DFT results

## non-crystalline SiO2 with 4.1 surface OH groups per square nanometer, reaction O-H* + HfCp(NMe2)3 → O-Hf(C5H5)(NMe2)2* + HNMe2 (HfCp(NMe2)3 = (cyclopentadienyl)tris(dimethylamido)hafnium) at a full inhibitor layer of butylphosphonic acid (bound by BuPO3H2 + OH* → PC4H10O3* + H2O; 3.4 per nm²), less one molecule per cell,, surface cell area 1.45 nm², p = 10 Pa
transition-state theory on ωB97M-V//r2SCAN+rVV10 results
remark: not checked against measurements; a spectator ligand has slipped on or left its metal; one patch of a glass that a learned potential made; the slab has a lower form; with estimated vibrations
lg(r_net / s⁻¹) per site, competing pathways excluded, T = 150 °C: -6.2
lg(r_net / s⁻¹) per site, competing pathways excluded, T = 250 °C: -6.0
lg(r_net / s⁻¹) per site, competing pathways excluded, T = 350 °C: -5.8

## bare (0001) face of ruthenium, reaction HfCp(OMe)3 → C8H13HfO3* + H* (by C-H scission; HfCp(OMe)3 = (cyclopentadienyl)trimethoxohafnium), surface cell area 1.01 nm², p = 10 Pa
transition-state theory on rev-vdW-DF2//r2SCAN+rVV10 results
remark: this method missed its lab check on sticking probabilities; assumes that the H is carried off; crowded by its periodic images
lg(r_net / s⁻¹) per site, competing pathways excluded, T = 150 °C: 4.1
lg(r_net / s⁻¹) per site, competing pathways excluded, T = 250 °C: 4.1
lg(r_net / s⁻¹) per site, competing pathways excluded, T = 350 °C: 4.1
lg(r_net / s⁻¹) per site, competing pathways excluded, T = 450 °C: 4.0

## TiN(100) (clean surface), reaction RuO4 → RuO3* + O* at a full inhibitor layer of pyridine (bound by pyridine → C5H4N* + ½ H2; 4.5 per nm²), less one molecule per cell,, surface cell area 1.78 nm², p = 10 Pa
transition-state theory on r2SCAN+rVV10 results
remark: not checked against measurements; its electronic state is in doubt; the product can fall back, so it assumes a further step that takes 1 s; with estimated vibrations
lg(r_net / s⁻¹) per site, competing pathways excluded, T = 150 °C: -0.2
lg(r_net / s⁻¹) per site, competing pathways excluded, T = 250 °C: 0.0
lg(r_net / s⁻¹) per site, competing pathways excluded, T = 350 °C: 0.2

## bare (110) face of tungsten, reaction AlCl3 → AlCl2* + Cl* at a full inhibitor layer of butanethiol (bound by BuSH → C4H9* + S* + ½ H2; 2.7 per nm²), less one molecule per cell,, surface cell area 1.48 nm², p = 10 Pa
transition-state theory on r2SCAN+rVV10 results
remark: not checked against measurements; an upper limit; other bonds change too; with estimated vibrations
lg(r_net / s⁻¹) per site, competing pathways excluded, T = 150 °C: 4.3
lg(r_net / s⁻¹) per site, competing pathways excluded, T = 250 °C: 4.3
lg(r_net / s⁻¹) per site, competing pathways excluded, T = 350 °C: 4.3

## non-crystalline HfO2 with 6.7 surface OH groups per square nanometer, reaction BuPO3H2 → PC4H10O3* + H* (BuPO3H2 = butylphosphonic acid), surface cell area 1.19 nm², p = 10 Pa
transition-state theory on ωB97M-V//r2SCAN+rVV10 results
remark: r2SCAN+rVV10 missed its lab check on sticking probabilities; no saddle was found; one patch of a glass that a learned potential made; the product can fall back, so it assumes a further step that takes 1 s
lg(r_net / s⁻¹) per site, competing pathways excluded, T = 150 °C: 4.3
lg(r_net / s⁻¹) per site, competing pathways excluded, T = 250 °C: 4.2
lg(r_net / s⁻¹) per site, competing pathways excluded, T = 350 °C: 1.4
lg(r_net / s⁻¹) per site, competing pathways excluded, T = 450 °C: -1.3

## bare (111) face of copper, reaction PhCOOH → C7H5O2* + H* (by O-H scission; PhCOOH = benzoic acid), surface cell area 0.88 nm², p = 10 Pa
transition-state theory on rev-vdW-DF2//r2SCAN+rVV10 results
remark: this method missed its lab check on sticking probabilities; assumes that the H is carried off
lg(r_net / s⁻¹) per site, competing pathways excluded, T = 150 °C: -0.2
lg(r_net / s⁻¹) per site, competing pathways excluded, T = 250 °C: -0.3
lg(r_net / s⁻¹) per site, competing pathways excluded, T = 350 °C: -0.3
lg(r_net / s⁻¹) per site, competing pathways excluded, T = 450 °C: -0.2

## m-ZrO2(-111) hydroxylated with 4.5 bridging OH nm⁻², reaction O-H* + HfCl4 → O-HfCl3* + HCl at a full inhibitor layer of ethanol (bound by EtOH + OH* → C2H5O* + H2O; 4.5 per nm²), less one molecule per cell,, surface cell area 1.33 nm², p = 10 Pa
transition-state theory on HSE06-D3(BJ)//r2SCAN+rVV10 results
remark: not checked against measurements; from a constrained structure, not a true saddle; the true top may be higher; with estimated vibrations
lg(r_net / s⁻¹) per site, competing pathways excluded, T = 150 °C: 4.1
lg(r_net / s⁻¹) per site, competing pathways excluded, T = 250 °C: 4.1
lg(r_net / s⁻¹) per site, competing pathways excluded, T = 350 °C: 4.1

## amorphous Si3N4 with 4.3 NH2 and 4.3 NH per nm², reaction Mo(CO)6 → MoC6O6(NH2)* (in which the surface's Si-N bond parts, with what it took from the surface in brackets) at a full inhibitor layer of butylamine (bound by BuNH2 → C4H11N*; 1.7 per nm²), less one molecule per cell,, 1.16 nm² cell, gas at 10 Pa
transition-state theory on ωB97M-V//r2SCAN+rVV10 results
remark: not checked against measurements; its edge-sharing tetrahedra may be unusually reactive; one patch of a glass that a learned potential made; the slab has a lower form; with estimated vibrations
lg(r_net / s⁻¹) per site, competing pathways excluded, T = 150 °C: -12.6
lg(r_net / s⁻¹) per site, competing pathways excluded, T = 250 °C: -10.5
lg(r_net / s⁻¹) per site, competing pathways excluded, T = 350 °C: -9.2

## bare Mo(110), reaction Mo(NtBu)2(NMe2)2 → Mo(NtBu)2(NMe2)* + NMe2* (Mo(NtBu)2(NMe2)2 = bis(tert-butylimido)bis(dimethylamido)molybdenum) at a full inhibitor layer of 3-hexyne (bound by hexyne → C6H9* + ½ H2; 3.3 per nm²), 1.54 nm² cell, gas at 10 Pa
transition-state theory on r2SCAN+rVV10 results
remark: not checked against measurements; from a constrained structure, not a true saddle; the final products' energy is unknown; with estimated vibrations
lg(r_net / s⁻¹) per site, competing pathways excluded, T = 150 °C: -43.9
lg(r_net / s⁻¹) per site, competing pathways excluded, T = 250 °C: -37.0
lg(r_net / s⁻¹) per site, competing pathways excluded, T = 350 °C: -32.2

## amorphous TiO2 with 4.1 OH per nm², reaction HfCl4 → HfCl4* (between the inhibitors) at a full inhibitor layer of trimethoxy(propyl)silane (bound by Si(nPr)(OMe)3 + H* → SiC5H13O2* + CH4O; 2.0 per nm²), 1.46 nm² cell, gas at 10 Pa
transition-state theory on r2SCAN+rVV10 results
remark: not checked against measurements; from a constrained structure, not a true saddle; one patch of a glass that a learned potential made; the product can fall back, so it assumes a further step that takes 1 s; the top may be a constrained point on the way into the layer; with estimated vibrations
lg(r_net / s⁻¹) per site, competing pathways excluded, T = 150 °C: 1.5
lg(r_net / s⁻¹) per site, competing pathways excluded, T = 250 °C: 3.0
lg(r_net / s⁻¹) per site, competing pathways excluded, T = 350 °C: 0.8

## Cu2O(100) with 5.6 bridging OH per nm² (a model of copper's native oxide), carrying the product of O-H* + RuO4 → O-RuO3(OH)*, reaction RuO3(OH)* + H2 → (RuO3(OH)·H2)* (with its H-H bond parted), 1.43 nm² cell, gas at 10 Pa
transition-state theory on HSE06-D3(BJ)//r2SCAN+rVV10 results
remark: not checked against measurements; the precursor's own reaction is doubtful
lg(r_net / s⁻¹) per site, competing pathways excluded, T = 150 °C: -9.3
lg(r_net / s⁻¹) per site, competing pathways excluded, T = 250 °C: -7.0
lg(r_net / s⁻¹) per site, competing pathways excluded, T = 350 °C: -5.4
lg(r_net / s⁻¹) per site, competing pathways excluded, T = 450 °C: -4.2

## non-crystalline Al2O3 with 7.2 surface OH groups per square nanometer, reaction O-H* + SiMe3(OMe) → O-SiMe3* + MeOH (SiMe3(OMe) = methoxytrimethylsilane), surface cell area 1.11 nm², p = 10 Pa
transition-state theory on HSE06-D3(BJ)//r2SCAN+rVV10 results
remark: r2SCAN+rVV10 missed its lab check on sticking probabilities; crowded by its periodic images; one patch of a glass that a learned potential made; the slab has a lower form
lg(r_net / s⁻¹) per site, competing pathways excluded, T = 150 °C: -4.6
lg(r_net / s⁻¹) per site, competing pathways excluded, T = 250 °C: -4.1
lg(r_net / s⁻¹) per site, competing pathways excluded, T = 350 °C: -3.8
lg(r_net / s⁻¹) per site, competing pathways excluded, T = 450 °C: -3.5